DD-PBE0 on HSE06 geometries predicts that the Ca–N complex (CaY–NO) in cubic Y<sub>2</sub>O<sub>3</sub> (Ia-3) (charge +2, spin 1, on the Y site with 6 O at a mean 2.28 Å, about C1 symmetry, nucleus: Y with 5 O at 2.13 to 2.28 Å and 1 N at 2.67 Å, 2.67 Å from the atom with the most spin) (remark: the isotropic part lacks core polarization) has a ⁸⁹Y isotropic hyperfine coupling constant of -3.07 MHz and a ⁸⁹Y uniaxial hyperfine constant (A∥ − a<sub>iso</sub>)/2 of -1.14 MHz.
PBEsol on HSE06 geometries gives the Y–Cu complex (Y<sub>Hf</sub>–Cu<sub>i</sub>) in monoclinic HfO<sub>2</sub> (P2<sub>1</sub>/c) (charge -1, spin 1/2, about C1 symmetry, nucleus: Y with 7 O at 2.17 to 2.33 Å, part of the defect, 3.39 Å from the atom with the most spin) (remark: hardly checked against measurements for such a metal; this charge is never the stable one; the isotropic part lacks core polarization) a ⁸⁹Y isotropic hyperfine coupling constant of -0.13 MHz and a ⁸⁹Y uniaxial hyperfine constant (A∥ − a<sub>iso</sub>)/2 of -0.08 MHz.